First-principles data

the gas-phase ion-pair formation e⁻ + RhMeCl → RhMe⁺ + Cl⁻ + e⁻ by r²SCAN-D4//ωB97X-D3(BJ) (remark: not checked against measurements) -> thermochemical threshold energy at 0 K 7.88 eV